## Bi2VAsO8 (space group I-4, #82)
PBEsol results
remark: doubtful: it includes the strain energy of another functional's geometry
formation energy from the elements: -1.7 eV/atom

## Cd4S2SeTe (space group I-4m2, #119)
MACE-MPA-0 (machine-learned potential) results
atomic volume: 24 Å³ per atom

## ScBi2GaO6 (space group R3, #146)
PBEsol results
atomic volume: 13 Å³ per atom

## AsSbSeTe2, sheet
PET-OMat-S (machine-learned potential) results
softest optical mode frequency at q = 0 (negative if unstable): 43.10 1/cm